First-principles data

formula & case & functional & remark & result \\
\hline
gaseous La(allyl)3 & - & PBE0-D3(BJ) & - & dipole moment 1.67 D; HOMO energy -5.59 eV; theoretical HOMO-LUMO gap 4.50 eV; zero-point energy 539.9 kJ/mol; standard entropy at 298 K 481 J/(mol K); harmonic wavenumber of the strongest infrared band 823 cm-1 \\
gaseous Ga2(C8H14BO)2(Me)4 (C8H14BO has SMILES [O-]B1C2CCCC1CCC2) & from the crystal with space group Ibam, 2 formula units per primitive cell & rev-vdW-DF2 & - & dipole moment 0.00 D; mean Ga-O bond length 1.999 Å; mean Ga-C bond length 1.962 Å \\
gaseous In(CH2)(CH3)2 & - & ωB97X-D3(BJ) & - & dipole moment 0.05 D \\
gaseous GaBr & name: gallium monobromide & ωB97M-V without VV10//ωB97X-D3(BJ) & - & dipole moment 2.66 D \\
gaseous ScCl3(NCMe) & NCMe: acetonitrile & PBE0-D3(BJ) & - & dipole moment 9.95 D; HOMO energy -8.29 eV; theoretical HOMO-LUMO gap 6.28 eV; zero-point energy 132.8 kJ/mol; standard entropy at 298 K 437 J/(mol K); harmonic wavenumber of the strongest infrared band 454 cm-1 \\
gaseous Ge2H6 & name: digermane & ωB97M-V without VV10//ωB97X-D3(BJ) & - & dipole moment 0.00 D \\
gaseous BCl2(NHtBu) & name: (tert-butylamino)dichloroborane & ωB97M-V without VV10//ωB97X-D3(BJ) & - & dipole moment 3.22 D \\
an isolated pair of neutral P and Se atoms & lowest electronic state found, positive if the Se end is positive & scalar-relativistic r2SCAN & - & dipole moment (1.8 Å apart) 0.34 D; dipole moment (2 Å apart) -0.06 D \\
gaseous Fe(PF3) & name: (trifluorophosphine)iron & ωB97M-V without VV10//ωB97X-D3(BJ) & a ground state's spin is unsure & dipole moment 0.31 D \\
gaseous MoCp(NH2) & name: amido(cyclopentadienyl)molybdenum & ωB97M-V without VV10//ωB97X-D3(BJ) & - & dipole moment 0.64 D \\
gaseous Sr(iPrCp)2 & - & PBE0-D3(BJ) & - & dipole moment 1.87 D; HOMO energy -5.80 eV; theoretical HOMO-LUMO gap 5.22 eV; zero-point energy 876.9 kJ/mol; standard entropy at 298 K 588 J/(mol K); harmonic wavenumber of the strongest infrared band 762 cm-1 \\
gaseous n-Si4H10 & name: tetrasilane & ωB97M-V without VV10//ωB97X-D3(BJ) & - & dipole moment 0.18 D; mean static electronic polarizability 18.3 Å³ \\
gaseous Mg(OH)(OtBu) & name: (tert-butoxo)(hydroxo)magnesium & ωB97M-V without VV10//ωB97X-D3(BJ) & - & dipole moment 0.36 D \\
gaseous TiH(NEtMe)3 & - & PBE0-D3(BJ) & - & dipole moment 2.21 D; HOMO energy -6.25 eV; theoretical HOMO-LUMO gap 5.73 eV; zero-point energy 884.0 kJ/mol; standard entropy at 298 K 590 J/(mol K); harmonic wavenumber of the strongest infrared band 2984 cm-1 \\
gaseous Mo(CO)(NO) & name: carbonyl(nitrosyl)molybdenum & ωB97M-V without VV10//ωB97X-D3(BJ) & a ground state's spin is unsure & dipole moment 5.94 D \\
gaseous Ti(NMe2)2 & name: bis(dimethylamido)titanium & ωB97M-V without VV10//ωB97X-D3(BJ) & - & dipole moment 1.02 D \\